optB88-vdW run on Ca-Ga compound CaGa2 (space group #194), (0001) biaxial strain, ε = +2% finished: mean atomic volume = 22.1 Å3/atom
PET-OMAD-S+D3(BJ) (machine-learned potential) run on Ga2AlAs3 (space group Imm2), -2% biaxial strain in the (001) plane (remark: without LO-TO splitting) finished: highest optical phonon frequency at Γ = 375 cm-1
PBE+D3(BJ) run on HfTe2 (hafnium telluride) (space group #164) finished: electronic density of states near the Fermi level (within about 0.2 eV) = 0.301 states/eV per atom, avg. Fermi velocity v_F = 5.116 10⁵ m/s
PBEsol+U run on delafossite LaCuO2 (space group R-3m) finished: calculated min. direct gap = 3.019 eV
MACE-MPA-0 (machine-learned potential) run on AlB2InN4 (space group #156) (remark: without LO-TO splitting) finished: highest optical phonon frequency at Γ = 1091 cm-1
PBE run on AgAuO2 (silver gold oxide) (space group #164) finished: electronic density of states near the Fermi level (within about 0.2 eV) = 0.600 states/eV per atom, avg. Fermi velocity v_F = 2.628 10⁵ m/s
LDA run on SnSi6C7 (space group R3m), +2% biaxial strain in the (11-20) plane finished: harmonic average of the effective mass of holes over crystal directions = 0.572 m₀
PW91 run on ordered In0.5Sc0.5N (space group #156) finished: mean atomic volume = 15.4 Å3/atom
rev-vdW-DF2 run on ordered Ge0.25Sn0.75O2 (space group #65) finished: average electron effective mass = 0.13 m₀
SevenNet-0 (machine-learned potential) run on Ca-La compound Ca7La (space group #187), (0001) biaxial strain, ε = -2% finished: mean atomic volume = 40.5 Å3/atom
r²SCAN run on WIrO6 (space group P4/mmm), -2.4% uniaxial strain along [001] finished: mean lateral strain ε_lat = 0.213 %
LDA run on Ge3Si2Sn (space group #119) (remark: without LO-TO splitting) finished: highest optical phonon frequency at Γ = 391 cm-1